| compound | symmetry | system | method | remark | result | measured |
|---|---|---|---|---|---|---|
| Mn2Co3Ni3 | Pmm2 | +4.5% shear strain between [100] and [001] | GGA-PBEsol | - | near-Fermi-level density of states (DOS, window half-width ≈ 0.2 eV) 1.435 states/eV per atom; spin polarisation of the electronic states near the Fermi level 46.04 %; largest local magnetic moment (spin contribution) 2.435 μ_B; strain energy per atom 11.62 meV/atom; shear stress component 7.936 GPa | - |
| orthorhombic ZnGeN2 | Pna21 | +3% shear strain between [001] and [010] | GGA-PBE | - | harmonic mean of the directional hole effective masses 0.491 m_e | - |
| orthorhombic MnVP₂ | Pmn2₁, orthorhombic | ε_[100] = -2%, uniaxial | GGA-PBEsol | - | unit-cell edge length a 3.011 Å; b 5.305 Å; cell length c 5.958 Å; ρ 5.857 g/cm3; average nearest-neighbor distance 2.303 Å; minimum distance from V to its nearest neighbors 2.296 Å | - |
| face-centered cubic copper | - | - | r²SCAN | - | C44 90.56 GPa; Hill-averaged Poisson ratio 0.342; longitudinal wave velocity of the polycrystalline aggregate 5.088 km s⁻¹; S-wave velocity of the polycrystalline material 2.496 km s⁻¹; θ_D^el 370.1 K | C44 75.8 GPa (fcc, single crystal, 298 K), Poisson's ratio 0.33 (polycrystal, cast), longitudinal speed of sound 4660 m/s (sheet, grade M-1, acoustic wave velocities), transverse speed of sound 2270 m/s (298 K, rolled), Debye temperature 315 K (fcc) |
| trigonal Cu₂Al₃ | P3̄m1, trigonal | - | PET-OMat-S (machine-learned potential) | without LO-TO splitting | highest Γ-point phonon frequency 344 cm^-1 | - |
| rhombohedral zinc metastannate (ZnSnO₃) | R3c, rhombohedral | ε_[0001] = +1.5%, uniaxial | GGA-PBE | - | theoretical minimum direct energy gap 0.983 eV | unstrained ZnSnO3 (R3c): band gap 3.4 eV |
| Pb2HfZrO6 | P4/mmm | at 5 GPa | GGA-PBE | - | lowest ω_opt(Γ) (< 0 if imaginary) -114.9 cm^-1 | - |
| wurtzite MgTe | P63mc | +3% biaxial strain in the (10-10) plane, other dimensions held | PET-MAD-S 1.6 (machine-learned potential) | - | strain energy per atom 14.58 meV/atom; ⟨σ_∥⟩ (tension positive) 2.175 GPa | - |
| marcasite-type RuAs2 | Pnnm | +0.8% biaxial strain in the (001) plane | MS2 | - | strain energy per atom 2.805 meV/atom; ⟨σ_∥⟩ (tension positive) 3.383 GPa | - |
| orthorhombic Mo₃ReS₈ | Pmm2, orthorhombic | - | TPSS | - | near-Fermi-level density of states (DOS, window half-width ≈ 0.4 eV) 0.274 states/eV per atom | - |
| rhombohedral PbMg₂I₆ | R3m, rhombohedral | - | LDA | - | electron band mass 0.49 m_e | - |
| trigonal CaMg₂As₂ | P3̄m1, trigonal | +1.6% equibiaxial strain in (0001) | GGA-PBE | - | strain energy per atom 4.315 meV/atom; ⟨σ_∥⟩ (tension positive) 1.792 GPa | - |
| 2H-aluminum nitride | - | ε_[112̄0] = +0.8%, uniaxial | GGA-PBEsol | - | mean lateral strain ε_lat -0.208 % | - |
| RbPb2I5 | I4/mcm | +1.5% biaxial strain in the (110) plane | PBE+D3(BJ) | - | volume per atom 39.9 Å³ per atom | - |
| orthorhombic ZrTi₃O₈ | C222, orthorhombic | ε_[001] = -3%, uniaxial | LDA | - | theoretical band gap 2.21 eV | - |
| tetragonal LiH₂N | P4₂/ncm, tetragonal | - | optB88-vdW | doubtful | harmonic mean of the directional hole effective masses 1.579 m_e | - |